Computed values

copper bismuth oxide (Cu<sub>4</sub>Bi<sub>2</sub>O) [#1] / r2SCAN+rVV10 / enthalpy of formation: -0.27 eV/atom
thallium bismuth oxide (TlBiO<sub>4</sub>) [#43] / DFT (r2SCAN) / magnetic moment: 0.00 μ_B/atom
MgBeH4 [Cmcm] / r2SCANh (remark: the crystal is unstable) / decomposition energy per H<sub>2</sub> released: 0.21 eV per molecule
Cs-Ti-Bi compound CsTi<sub>3</sub>Bi<sub>3</sub> [#71] / DFT (r2SCAN) / enthalpy of formation: -0.20 eV/atom
calcium manganese beryllium phosphide (CaMnBeP<sub>2</sub>) [#156] / DFT (r2SCAN) / G: 48 GPa / elastic modulus (E): 118 GPa
GaTiSbO<sub>6</sub> [#102] / r2SCANh / theoretical E<sub>g</sub> (direct): 3.12 eV / theoretical E<sub>g</sub>^SOC: 3.12 eV / calculated density: 5.87 g/cc / energy relative to the most stable decomposition products: 12 meV atom⁻¹
Ag<sub>2</sub>NbSbO<sub>6</sub> [#12] / DFT (r2SCAN) / theoretical E<sub>g</sub> (direct): 2.20 eV
3C-SiC / hybrid DFT (HSE06) / theoretical E<sub>g</sub> (direct): 5.73 eV [measured: smallest direct gap 6.0 eV (cubic, 300 K)]
BaAl<sub>2</sub>Sb<sub>2</sub>O<sub>7</sub> [#155] / DFT (r2SCAN) / bulk modulus: 61 GPa
lithium magnesium iridium hydride (LiMgIrH<sub>6</sub>) [#215] / DFT (r2SCAN) / calculated density: 5.21 g/cc / energy relative to the most stable decomposition products: -29 meV atom⁻¹ / cohesion energy: 3.19 eV/atom
Co-Cu-Be compound CoCuBe [#123], (101) face / DFT (PBEsol) / electron work function: 4.40 eV
Mn-W-Al compound Mn<sub>2</sub>WAl [#225] / DFT (r2SCAN) / enthalpy of formation: -0.08 eV/atom
magnesium aluminum oxide (MgAl<sub>3</sub>O) [#156] / DFT (r2SCAN) / enthalpy of formation: -1.08 eV/atom
Tl<sub>6</sub>Ba<sub>6</sub>Hf<sub>4</sub>IrTa<sub>7</sub>O<sub>36</sub> [#156] / DFT (r2SCAN) / G: 108 GPa / elastic modulus (E): 271 GPa
BeBP<sub>3</sub> [#109] / DFT (r2SCAN) / G: 103 GPa / elastic modulus (E): 241 GPa
strontium lanthanum copper oxide (SrLa<sub>2</sub>CuO<sub>5</sub>) [#12] / PET-OMat, harmonic, on a structure that the potential relaxed and DFT didn't / MLIP-predicted lowest ω<sub>opt</sub>(Γ) (< 0 if imaginary): 67 1/cm / MLIP highest zone-center phonon frequency without the non-analytical correction: 508 1/cm / minimum phonon frequency over cell-doubling q-points with a machine-learned interatomic potential (negative values denote imaginary frequencies): 35 1/cm / imaginary soft-mode frequency from an ML potential (most negative value, 0 if none): 0 1/cm / highest phonon frequency from a machine-learned interatomic potential: 540 1/cm / average vibrational frequency calculated with a machine-learned force field: 249 1/cm